Computed values

Calculations on NiAuBi2 in P-3m1 with r2SCAN yield a ρ of 12.45 g/cm³, an energy relative to competing phases of -1 meV/atom, a cohesive energy (E_coh) of 3.17 eV per atom and a DOS(E_F) of 0.43 per eV per atom. With r2SCAN, we obtain for Sc3N2S in P-3m1, no. 164 a ρ of 4.06 g/cm³, an energy relative to competing phases of 29 meV/atom, a cohesive energy (E_coh) of 6.23 eV per atom and a DOS(E_F) of 0.20 per eV per atom. Calculations on Sc4AsS3 in I4/mmm, no. 139 with r2SCAN yield a ρ of 3.94 g/cm³, an energy relative to competing phases of 9 meV/atom and a DOS(E_F) of 0.45 per eV per atom. Calculations on AlPd6Y12 in Im-3, no. 204 with r2SCAN yield a ρ of 5.85 g/cm³, an energy relative to competing phases of 25 meV/atom, a cohesive energy (E_coh) of 4.72 eV per atom and a DOS(E_F) of 0.79 per eV per atom. With r2SCAN, we obtain for NiMg4La in Pmma, no. 51 a ρ of 3.58 g/cm³, an energy relative to competing phases of 17 meV/atom, a cohesive energy (E_coh) of 2.71 eV per atom and a DOS(E_F) of 0.68 per eV per atom. With r2SCAN+U, we obtain for Mo3Zn2O8 in P6_3mc, no. 186 a ρ of 6.35 g/cm³ and an energy relative to competing phases of 94 meV/atom. With r2SCAN, we obtain for Ti6CO2 in P-31m, no. 162 a ρ of 4.94 g/cm³, an energy relative to competing phases of 53 meV/atom, a cohesive energy (E_coh) of 6.14 eV per atom and a DOS(E_F) of 0.78 per eV per atom. With r2SCAN, we obtain for Ti3ScN4 in R-3m, no. 166 a ρ of 5.14 g/cm³, an energy relative to competing phases of 3 meV/atom, a cohesive energy (E_coh) of 6.66 eV per atom and a DOS(E_F) of 0.34 per eV per atom. Calculations on TlHg3Sr4 in I4/mmm, no. 139 with r2SCAN yield a ρ of 7.56 g/cm³, an energy relative to competing phases of -2 meV/atom, a cohesive energy (E_coh) of 1.90 eV per atom and a DOS(E_F) of 0.53 per eV per atom. Calculations on Zr2CoSe4 in C2/m, no. 12 with r2SCAN yield a ρ of 6.23 g/cm³, an energy relative to competing phases of 86 meV/atom, a cohesive energy (E_coh) of 5.01 eV per atom and a DOS(E_F) of 0.36 per eV per atom. Calculations on K2GeAs2 in Ibam, no. 72 with r2SCAN yield a ρ of 3.23 g/cm³, an energy relative to competing phases of -30 meV/atom and a cohesive energy (E_coh) of 2.78 eV per atom. With r2SCAN, we obtain for YFeSbO6 in C2 a ρ of 5.44 g/cm³, an energy relative to competing phases of 47 meV/atom and a cohesive energy (E_coh) of 5.33 eV per atom.